- an O vacancy with added 2 H near the interface of amorphous Al2O3 on amorphous SiO2, 2.6 Å into the amorphous Al2O3 from interface 1: r2SCAN meta-GGA (remark: one site in one model; shallow levels aren't counted; the passivant doesn't stay bonded at the defect; includes a wider rearrangement of the stack) stable charge state at the VBM of amorphous Al2O3 4 e, most stable charge state when E_F lies at the CBM of a-Al2O3 0.00 e